DFT results

Calculations on Pd in Fm-3m with DFT-r2SCAN yield a Pd 4d PDOS per atom integrated over occupied states of 9.2 and a centroid of the occupied Pd 4d PDOS (E$_{F}$ = 0) of -2.60 eV.
With r2SCAN shifted to the HSE06 gap, we obtain for HgCuSrF$_{6}$ in C2, No. 5 a n (λ = 589 nm, E at 51° to a) of 1.52, a n$_{b}$(589 nm) of 1.56 and a refractive index n for 589 nm light polarised at 26° to the c axis of 1.58.
Calculations on Rb2Ag2MgCl6 in R-3m with r2SCAN+rVV10 yield a m$_{n}$* parallel to the (001) plane of 0.33 m_e and an electron effective mass along c of 0.63 m_e.
With DFT-HSE06, we obtain for CeLaO$_{2}$I$_{2}$ in P4mm, No. 99 a calculated energy band gap of 3.51 eV.
Calculations on Al$_{2}$Ga$_{2}$Mn$_{3}$ in C2/m, No. 12 with DFT-r2SCAN yield a volume per atom of 14.1 Å³/atom.
With DFT-r2SCAN, we obtain for Ga$_{2}$Ag$_{2}$Y in P4/nmm, No. 129 a g(E$_{F}$) of 0.47 per eV per atom.
Calculations on RhSrBaAs in Amm2, No. 38 with r2SCAN+rVV10 yield an absorption cross section per unit volume of a small sphere in water from 400 to 700 nm of 17 μm²/μm³ and an absorption cross section per unit volume of a small sphere in water from 700 to 1350 nm of 2.5 μm²/μm³.
Calculations on Rh$_{3}$Pu in Pm$\bar{3}$m, No. 221 with DFT-r2SCAN yield an absorption cross section per unit volume of a small sphere in water from 400 to 700 nm of 14 μm²/μm³ and an absorption cross section per unit volume of a small sphere in water from 700 to 1350 nm of 4.0 μm²/μm³.
With DFT-r2SCAN, we obtain for LaCo6Sn6 in P6/mmm a net magnetic moment μ of 0.00 μ_B/atom.
With DFT-r2SCAN, we obtain for Ru$_{5}$V$_{4}$Ti in P4/mmm, No. 123 a net magnetic moment μ of 0.32 μ_B/atom.
Calculations on SrRuO4 in I41/a with DFT-r2SCAN yield a bulk/shear modulus ratio of 2.67, a longitudinal speed of sound of 4.79 km/s, a shear sound velocity of 2.39 km/s, an average sound speed v$_{avg}$ of 2.68 km/s, a θ$_{D}$ of 327 K and a κ$_{L}$,min of 0.89 W/(m·K).
Calculations on C$_{8}$H$_{12}$N$_{2}$O$_{5}$ in P$\bar{1}$, No. 2 with r2SCAN+rVV10 yield an electron effective mass along a direction 4° from [100] of 17 m_e and a m$_{e}$* at 5° from [01$\bar{1}$] of 27 m_e.
Calculations on FeSn in C2/m with DFT-r2SCAN yield a magnetization of 0.80 T and a spin polarization ratio at the Fermi level of -30 %.
Calculations on Pt4Cu3Si in I4/mmm with DFT-r2SCAN yield a mean atoms-in-molecules (AIM) charge on Pt of -0.60 e, a mean atoms-in-molecules (AIM) charge on Cu of 0.39 e and a mean atoms-in-molecules (AIM) charge on Si of 1.22 e.
With DFT-r2SCAN, we obtain for PdFe$_{4}$Nb in F$\bar{4}$3m, No. 216 a mean atoms-in-molecules (AIM) charge on Nb of 1.16 e, a mean atoms-in-molecules (AIM) charge on Fe of -0.11 e and a mean atoms-in-molecules (AIM) charge on Pd of -0.72 e.
With DFT-r2SCAN, we obtain for HoCo2Si2 in I4/mmm a bulk modulus B$_{0}$ of 162 GPa.
With DFT-r2SCAN, we obtain for PtMnPbO$_{6}$ in P$\bar{3}$1c, No. 163 a m$_{n}$* parallel to the (001) plane of 0.53 m_e and an electron effective mass along c of 0.29 m_e.
With DFT-r2SCAN, we obtain for InAgCuPt in F$\bar{4}$3m, No. 216 a Re(ε) at 633 nm of -8.6 and an ε″(633 nm) of 5.3.
Calculations on Mn2Pd8P in Immm with DFT-r2SCAN yield a mean atoms-in-molecules (AIM) charge on Mn of 0.95 e, a mean atoms-in-molecules (AIM) charge on Pd of -0.26 e and a mean atoms-in-molecules (AIM) charge on P of 0.18 e.
With DFT-r2SCAN, we obtain for Y2Ni3PdGa4 in P-4m2 an Y 4d PDOS per atom integrated over occupied states of 2.0, a centroid of the occupied Y 4d PDOS (E$_{F}$ = 0) of -2.52 eV, a Ni 3d PDOS per atom integrated over occupied states of 8.9, a centroid of the occupied Ni 3d PDOS (E$_{F}$ = 0) of -1.87 eV, a Pd 4d PDOS per atom integrated over occupied states of 9.2 and a centroid of the occupied Pd 4d PDOS (E$_{F}$ = 0) of -3.71 eV.
With r2SCAN shifted to the HSE06 gap, we obtain for Ir$_{2}$SnNa$_{2}$S$_{6}$ in C2/m, No. 12 an index of refraction at 589 nm for light polarized perpendicular to the ab-plane of 2.51, a n$_{b}$(589 nm) of 3.17 and a n (E ∥ a, λ = 589 nm) of 3.19.
Calculations on Pu$_{2}$PaK$_{3}$S$_{6}$ in C2/m, No. 12 with r2SCAN+rVV10 yield an average Bader volume of K of 20.9 Å³, an average Bader volume of Pa of 20.7 Å³, an average Bader volume of Pu of 21.6 Å³ and an average Bader volume of S of 32.5 Å³.
With r2SCAN+rVV10, we obtain for ZnSr$_{2}$Se$_{3}$ in Pnma, No. 62 a minimum zinc–selenium bond distance d$_{min}$ of 2.43 Å and a minimum strontium–selenium bond distance d$_{min}$ of 3.05 Å.
With r2SCAN+rVV10, we obtain for Y8Si3PTe4 in R-3m a ΔE$_{f}$ of -1.45 eV per atom.